Computed values

| formula | space group | case | functional | remark | result | measured |
|---|---|---|---|---|---|---|
| Mg3STe2 | #156 | (11-20) face, 8.7 Å film | SevenNet-l3i5 (machine-learned potential) | - | specific surface energy 0.3 J m-2 | - |
| Li4Cu2AgAl | R-3m | - | DFT (PBEsol) | - | V/N 14 Å3/atom | - |
| BN | - | sheet | PBE+D3(BJ) | - | E_vac − E_CBM 1.2 eV | - |
| D023 zirconium trialuminide | - | (100) face, 6.0 Å film | DFT (PBEsol) | - | work function Φ 4.4 eV | ZrAl3 (phase not stated): work function 3.31 eV (1400 K, approximate) |
| BaMg2Tl | #225 | (110) face, 10.8 Å film | PET-OMat-S (machine-learned potential) | - | specific surface energy 0.2 J m-2 | - |
| Al5AsSb4 | #160 | - | PET-OMat-S (machine-learned potential) | - | formation energy from the elements -0.2 eV per atom | - |
| PdCoOSe | #160 | - | PET-MAD-S 1.6 (machine-learned potential) | without LO-TO splitting | highest-frequency Γ mode without LO–TO splitting 584 1/cm | - |
| ZnO (zinc(II) oxide) | - | slab model of the (10-10) surface, about 11 Å thick, with Ni for the outermost Zn | DFT (PBE) | - | ionisation energy 5.5 eV | - |
| LiBiO3 (lithium bismuthate) | #148 | - | DFT (PBE) | - | formation energy from the elements -1.2 eV per atom | - |
| PTaC2 | #160 | (11-20) face, 15.2 Å film | rev-vdW-DF2 | doubtful: the cells may differ in a second way, such as a distortion that only some of them made, so their differences needn't come from the stated change | DOS within ~0.2 eV of EF 0.487 states/eV per atom | - |
| InScNP | #160 | - | hybrid DFT (HSE06) | - | calculated minimum direct band gap 1.376 eV | - |
| CaAg | P4/mmm | - | DFT (PBE) | - | ρ × λ parallel to the c axis 9.416 10⁻¹⁶ Ω m² | - |
| L12 ScPd3 | #221 | (111) face, 4.6 Å film | WC | doubtful: it includes the strain energy of another functional's geometry | specific surface energy 1.7 J m-2 | - |
| BiSbSe2Te | - | Si-for-Sb substitution in a sheet, 1 in 7 | DFT (r2SCAN) | - | a-axis lattice constant 4.164 Å; thickness d from the bottommost to the topmost atom 7.075 Å; avg. dopant–NN distance (6 neighbors) 2.755 Å; areal strain based on area per atom -1.080 % | - |
| LaIrSi3 | #107 | - | DFT (PBE) | - | DOS within ~0.4 eV of EF 0.323 states/eV per atom | - |
| SnGeSeTe | Pm | - | rVV10 | - | mean Te–neighbor distance (3 nearest neighbors) 2.921 Å | - |